[HSE06] tetragonal CeRhPO in #129: calculated VBM–CBM gap = 0.0 eV
[r²SCAN+U] trigonal cesium plutonium bromide Cs₃Pu₂Br₉ in #164: ⟨V_Bader⟩(Cs) = 42.7 Å3, ⟨V_Bader⟩(Pu) = 21.2 Å3, ⟨V_Bader⟩(Br) = 42.9 Å3
[r2SCAN] tetragonal La-Au-In compound La₄AuIn₃ in #123: bulk elastic modulus = 53 GPa
[r²SCAN+rVV10] tetragonal BaTiSe₂S in #123: Pugh ratio (K/G) = 1.99, compressional wave velocity = 4.87 km s⁻¹, sound velocity vT (shear mode) = 2.67 km s⁻¹, Debye-averaged speed of sound = 2.98 km s⁻¹, Debye temperature = 306 K, minimal lattice thermal conductivity (k_min) = 0.68 W/m·K
[r²SCAN+rVV10] trigonal rubidium potassium sodium arsenide RbKNaAs in #164: Rb 4p orbital occupancy per atom = 6.0, mean energy of the filled rubidium 4p states measured from the valence band edge = -12.12 eV, K 3p orbital occupancy per atom = 6.0, mean energy of the filled potassium 3p states measured from the valence band edge = -14.66 eV, As 4s orbital occupancy per atom = 1.8, mean energy of the filled arsenic 4s states measured from the valence band edge = -8.58 eV
[HSE06] hexagonal Mn₄OF₆ in #186: calculated smallest direct band-gap energy Eg,dir = 4.10 eV
[r2SCAN] CsHo(SeO4)2 in P-3: Se–O nearest-neighbor distance = 1.62 Å, Ho–O nearest-neighbor distance = 2.22 Å, Cs–O nearest-neighbor distance = 3.27 Å
[HSE06] orthorhombic copper nickel telluride CuNiTe₃ in #36: calculated VBM–CBM gap = 0.0 eV
[r²SCAN+U] trigonal zinc nickel palladium fluoride ZnNiPdF₆ in #163: elastic stiffness constant C11 = 164 GPa, elastic stiffness constant C12 = 94.9 GPa, elastic stiffness constant C13 = 85.3 GPa, elastic stiffness constant C33 = 104 GPa, elastic stiffness constant C44 = 49.5 GPa, elastic stiffness constant C15 = 9.9 GPa
[r²SCAN+U shifted to the HSE06 gap] triclinic cobalt tin fluoride CoSnF₄ in #2: n(589 nm) at 45° from c = 1.76, refractive index at 589 nm in a direction 27° from the a axis = 1.80, principal refractive index at 589 nm (10° from b) = 1.86
[r²SCAN+rVV10] trigonal potassium lead scandium bromide KPbScBr₆ in #163: hole effective mass in the ab plane = 4.1 mₑ, effective mass of holes in the c direction = 6.8 mₑ
[r²SCAN+rVV10 shifted to the HSE06 gap] orthorhombic rubidium manganese aluminum telluride RbMnAlTe₃ in #63: long-wavelength limit of the optical refractive index n∞ = 2.52, high-frequency dielectric constant = 6.33, refractive index at 589 nm = 2.74, long-wavelength Δn = 0.196, refractive-index anisotropy at 589 nm = 0.293, threshold energy for direct absorption of 1 per micrometer = 2.59 eV
[r2SCAN] hexagonal yttrium manganese phosphide Y₂Mn₁₂P₇ in #174: cell volume per atom = 14 Å^3/atom
[r2SCAN] Hf2ZrPt4Sb4 in I-42m: bulk elastic modulus = 126 GPa
[HSE06] triclinic Sr(OH)Br·4H₂O in #2: calculated VBM–CBM gap = 5.5 eV
[r2SCAN] monoclinic Y-Mg-Al compound YMg₁₁Al in #12: elastic stiffness constant C44 = 41.3 GPa, elastic stiffness constant C55 = 34.2 GPa, elastic stiffness constant C66 = 31.7 GPa, elastic stiffness constant C15 = -0.2 GPa, elastic stiffness constant C25 = -3.2 GPa, elastic stiffness constant C35 = 0.4 GPa
[r²SCAN+rVV10] rhombohedral silver tin selenide Ag₄Sn₂Se₅ in #166: formation energy from the elements = -0.2 eV/atom
[r2SCAN] tetragonal chromium palladium antimonide CrPd₁₂Sb₃ in #123: Sb 5p orbital occupancy per atom = 3.0, EF-referenced center of mass of the occupied Sb 5p partial DOS = -5.01 eV
[HSE06] tetragonal K₃SiF₇ in #127: calculated smallest direct band-gap energy Eg,dir = 8.43 eV, bandgap calculated with spin–orbit coupling (SOC) = 8.41 eV
[r2SCAN] tetragonal iridium zinc silicide Ir₂ZnSi in #123: Im ε_inter at ħω = 0.5 eV = 36, Im ε_inter at ħω = 0.75 eV = 26, Im ε_inter at ħω = 1 eV = 19, Im ε_inter at ħω = 1.25 eV = 15, Im ε_inter at ħω = 1.5 eV = 13, Im ε_inter at ħω = 2 eV = 13
[r2SCAN] hexagonal Zr-Ta-Ga compound Zr₃Ta₂Ga₃ in #193: ⟨V_Bader⟩(Zr) = 17.3 Å3, ⟨V_Bader⟩(Ta) = 17.9 Å3, ⟨V_Bader⟩(Ga) = 20.8 Å3
[r2SCAN] orthorhombic Y-Pd compound Y₅Pd₆ in #65: abs. cross section per particle volume (small sphere in water, 400–700 nm) = 19 μm²/μm³, abs. cross section per particle volume (small sphere in water, 700–1350 nm) = 6.9 μm²/μm³
[r²SCAN+rVV10] orthorhombic Ba-Bi compound BaBi₂ in #63: Bi–Bi nearest-neighbor distance = 3.10 Å, Ba–Bi nearest-neighbor distance = 3.56 Å
[r²SCAN+rVV10] Ra2HfS4 in I4/mmm: ⟨V_Bader⟩(Ra) = 31.3 Å3, ⟨V_Bader⟩(Hf) = 11.8 Å3, ⟨V_Bader⟩(S) = 31.1 Å3